Compound & Symmetry & System & Functional & Remark & Static relative permittivity & measured \\
\hline
CsRbNa2S2 & P4mm & - & SG4 & - & 9.5 & - \\
CsH$_{2}$N & #11 & - & PBEsol & - & 20.1 & - \\
Cd$_{2}$Mg$_{4}$S$_{5}$O & #8 & - & PBEsol & doubtful & 9.8 & - \\
magnesium silicon arsenide (MgSiAs$_{2}$) & #33 & - & PBEsol & - & 12.4 & - \\
NaCaIrH$_{6}$ & #216 & - & LDA & - & 8.6 & - \\
KAgF$_{6}$ & #166 & - & r²SCAN & - & 5.3 & - \\
RbAgGe$_{2}$ & #123 & - & AM05 & doubtful & 6.9 & - \\
Mg$_{2}$HgZnSe$_{4}$ & #25 & - & r²SCAN & - & 10.3 & - \\
zinc metagermanate (ZnGeO$_{3}$) & #2 & keeping the ZnTiO$_{3}$ lattice & PBEsol & - & 12.2 & - \\
LiNbO3-type ZnTiO3 & R3c & -1.5% uniaxial strain along [0001] & r²SCAN & - & 35.3 & unstrained ZnTiO3 (R-3): static permittivity 20 (at 1 MHz) \\
scandium tantalate (ScTaO$_{4}$) & #36 & - & PBEsol & - & 25.2 & - \\
NaLi$_{2}$BiI$_{6}$ & #146 & - & PBEsol & - & 12.3 & - \\
Li$_{2}$Ba$_{2}$PAs & #187 & - & PBEsol & doubtful & 30.2 & - \\
Ca$_{2}$GeSiN$_{4}$ & #82 & - & PBEsol & - & 15.2 & - \\
La$_{7}$GaO$_{12}$ & #1 & - & r²SCAN & - & 26.1 & - \\
CsNa2RhCl6 & R-3 & on the lattice of CsAg2RhCl6 & r²SCAN & - & 4.7 & - \\